First-principles data

Within CCSD(T)//PBE0-D3(BJ), the gas-phase reaction Ti(NH2)(OMe)3 → Ti(OMe)3 + NH2 (remark: not checked against measurements) is found to have an enthalpy of bond dissociation at 298 K of 338.9 kJ mol⁻¹.

Within r2SCAN-D4//PBE0-D3(BJ), the gas-phase reaction ZrF3 → ZrF2 + F (remark: not checked against measurements; a ground state's spin is unsure) is found to have an enthalpy of bond dissociation at 298 K of 670.2 kJ mol⁻¹.

the gas-phase reaction Ir(acac)(cod) → Ir(cod) + acac (acac: acetylacetonato, cod: 1,5-cyclooctadiene) was studied in r2SCAN-D4//PBE0-D3(BJ) (remark: not checked against measurements), where its enthalpy of bond dissociation at 298 K equals 491.1 kJ mol⁻¹.

the gas-phase reaction SnMe → Sn + Me was studied in ωB97M-V//PBE0-D3(BJ) (remark: spin-orbit coupling is treated only roughly), where its enthalpy of bond dissociation at 298 K equals 209.9 kJ mol⁻¹, its Δ$_r$G (298 K, 1 bar) equals 180 kJ mol⁻¹, its Δ$_r$G (500 K, 1 bar) equals 160 kJ mol⁻¹ and its Δ$_r$G (700 K, 1 bar) equals 139 kJ mol⁻¹.